Calculated properties

With r2SCAN+U, we obtain for the (100) surface of murdochite-type Mg₆MnO₈ (on: anion) an adsorption energy of H on an anion of -0.88 eV.